Simulation summary

Na2CdCl4 [#55], V(Na)⁰ center, 28-atom cell
functional: PBEsol
remark: doubtful: the moment doesn't fit the electron count, so bands are partly filled on this k-mesh
net magnetic moment of the simulation cell (spin only): 0.789 Bohr magnetons
largest on-site spin moment: 0.056 Bohr magnetons

MgCd2ZnSe4 [R3m], As substituting for Se (next to 3 Cd and 1 Mg), 25% As
functional: LAK
remark: doubtful
net magnetic moment of the simulation cell (spin only): 0.306 Bohr magnetons
largest on-site spin moment: 0.142 Bohr magnetons

Na3Cl2I [#164], V(Na)⁰ center (next to 3 Cl and 3 I), 24-atom cell
functional: PBE
remark: doubtful: the moment doesn't fit the electron count, so bands are partly filled on this k-mesh
net magnetic moment of the simulation cell (spin only): 0.756 Bohr magnetons
largest on-site spin moment: 0.145 Bohr magnetons

ZrGeO4 [I41/a], neutral Zr vacancy, 24-atom cell
functional: LDA
remark: doubtful
net magnetic moment of the simulation cell (spin only): 4 Bohr magnetons
largest on-site spin moment: 0.687 Bohr magnetons

Rb3Cr2Cl9 [#194], Se(Cl) center (4-fold site), 1 in 18
functional: r2SCAN
net magnetic moment of the simulation cell (spin only): 11 Bohr magnetons
largest on-site spin moment: 2.649 Bohr magnetons

SnSi4C5 [#160], P(Si) center (site 2 of 4), 1 in 12
functional: PBE
remark: doubtful: the moment doesn't fit the electron count, so bands are partly filled on this k-mesh
net magnetic moment of the simulation cell (spin only): 0.628 Bohr magnetons
largest on-site spin moment: 0.023 Bohr magnetons

HfSiO4 [#4], B(Si) center (site 1 of 2), 1 in 4
functional: r2SCAN
net magnetic moment of the simulation cell (spin only): 1 Bohr magnetons
largest on-site spin moment: 0.325 Bohr magnetons

CdZnTe2 [#156], Tl(Cd) center, 1 in 9
functional: HSE06
remark: doubtful
net magnetic moment of the simulation cell (spin only): 1 Bohr magnetons

AlIn2GaO6 [P-6m2], Zn substituting for In, 1 in 6
functional: LDA
net magnetic moment of the simulation cell (spin only): 1 Bohr magnetons
largest on-site spin moment: 0.111 Bohr magnetons

beta-Si3N4, N(Si)⁰ center, 28-atom cell
functional: PBE
remark: doubtful
net magnetic moment of the simulation cell (spin only): 0.452 Bohr magnetons
largest on-site spin moment: 0.093 Bohr magnetons

SnSSe [#156], V(Se)⁰ center (site 1 of 2), 24-atom cell
functional: LDA
net magnetic moment of the simulation cell (spin only): 0.022 Bohr magnetons
largest on-site spin moment: 0.003 Bohr magnetons

HfZrO4 [#115], N(O) center (10-fold site), 12.5% N
functional: RPBE
net magnetic moment of the simulation cell (spin only): 1 Bohr magnetons
largest on-site spin moment: 0.272 Bohr magnetons

SnGeSe4, In substituting for Ge in a sheet, 16.7% In
functional: PBE
remark: doubtful: the moment doesn't fit the electron count, so bands are partly filled on this k-mesh
net magnetic moment of the simulation cell (spin only): 0.834 Bohr magnetons
largest on-site spin moment: 0.031 Bohr magnetons

SnGe2O6 [C2/c], Bi substituting for Sn, 1 in 4
functional: PBEsol
net magnetic moment of the simulation cell (spin only): 0.926 Bohr magnetons
largest on-site spin moment: 0.156 Bohr magnetons

GeSiO4 [#20], Ge-site vanadium, 1 in 4
functional: PBE
net magnetic moment of the simulation cell (spin only): 1 Bohr magnetons
largest on-site spin moment: 0.996 Bohr magnetons

WMoO6 [P4mm], neutral O vacancy (next to 1 Mo), 32-atom cell
functional: optB88-vdW
remark: doubtful
net magnetic moment of the simulation cell (spin only): 0.444 Bohr magnetons
largest on-site spin moment: 0.145 Bohr magnetons

Rb3KH2F2 [#139], V(H)⁰ center, 32-atom cell
functional: r2SCAN
net magnetic moment of the simulation cell (spin only): 1 Bohr magnetons
largest on-site spin moment: 0.019 Bohr magnetons

Hf2GeSiO8 [I-4], Ta substituting for Hf (site 2 of 2), 1 in 4
functional: PBE
net magnetic moment of the simulation cell (spin only): 0.999 Bohr magnetons

MnCr2O4 [#109], V(O)⁰ center (site 2 of 2), 28-atom cell
functional: PBEsol
net magnetic moment of the simulation cell (spin only): 0.000 Bohr magnetons
largest on-site spin moment: 4.250 Bohr magnetons

Sc3InN4 [#47], V(Sc)⁰ center (site 2 of 2), 32-atom cell
functional: LDA
remark: doubtful: the moment doesn't fit the electron count, so bands are partly filled on this k-mesh
net magnetic moment of the simulation cell (spin only): 0.515 Bohr magnetons
largest on-site spin moment: 0.048 Bohr magnetons

ilmenite-type ZnTiO3 [R-3], Sb substituting for Ti, 1 in 8
functional: PBEsol
net magnetic moment of the simulation cell (spin only): 0.926 Bohr magnetons
largest on-site spin moment: 0.086 Bohr magnetons

InGaAl4P6 [#21], V(P)⁰ center (next to 4 Al), 24-atom cell
functional: rSCAN
net magnetic moment of the simulation cell (spin only): 1 Bohr magnetons
largest on-site spin moment: 0.077 Bohr magnetons

W2S3Te [#160], Ga(W) center (next to 3 S and 3 Te), 1 in 8
functional: PBE+D3(BJ)
remark: doubtful
net magnetic moment of the simulation cell (spin only): 0.402 Bohr magnetons
largest on-site spin moment: 0.139 Bohr magnetons

SnGeSSe3 [#156], P(Se) center (site 3 of 3), 1 in 12
functional: HSE06
net magnetic moment of the simulation cell (spin only): 1 Bohr magnetons
largest on-site spin moment: 0.295 Bohr magnetons

B2NP [Cm], Zn substituting for B (site 4 of 6), 5.56% Zn
functional: PBEsol
remark: doubtful
net magnetic moment of the simulation cell (spin only): 0.332 Bohr magnetons
largest on-site spin moment: 0.035 Bohr magnetons

Zn6S5Te [P3m1], Sb substituting for Zn (site 2 of 6), 1 in 18
functional: PBE
net magnetic moment of the simulation cell (spin only): 1 Bohr magnetons
largest on-site spin moment: 0.279 Bohr magnetons

Mg2CdZnS4 [#160], Sb(S) center (next to 1 Mg and 3 Zn), 1 in 16
functional: PBEsol
remark: doubtful: the moment doesn't fit the electron count, so bands are partly filled on this k-mesh
net magnetic moment of the simulation cell (spin only): 0.562 Bohr magnetons
largest on-site spin moment: 0.133 Bohr magnetons

Ni2GeO4 [#227], Sb(Ge) center, 1 in 4
functional: PBEsol
remark: doubtful: the moment doesn't fit the electron count, so bands are partly filled on this k-mesh
net magnetic moment of the simulation cell (spin only): 15.1 Bohr magnetons
largest on-site spin moment: 1.501 Bohr magnetons

TiCuAl [#156], Cu(Ti)⁰ center, 27-atom cell
functional: PBE
remark: doubtful
net magnetic moment of the simulation cell (spin only): 0.002 Bohr magnetons
largest on-site spin moment: 0.002 Bohr magnetons

Zr2GeSiO8 [#82], Ta(Zr) center (site 1 of 2), 1 in 4
functional: PBE
net magnetic moment of the simulation cell (spin only): 1 Bohr magnetons
largest on-site spin moment: 0.687 Bohr magnetons

Hf3Ge3N8 [#44], C(N) center (next to 2 Ge and 2 Hf), 1 in 16
functional: PBEsol
net magnetic moment of the simulation cell (spin only): 1 Bohr magnetons
largest on-site spin moment: 0.327 Bohr magnetons

ZnGeCSe [I212121], Li substituting for Zn, 25% Li
functional: PBE0
remark: doubtful
net magnetic moment of the simulation cell (spin only): 0.222 Bohr magnetons
largest on-site spin moment: 0.066 Bohr magnetons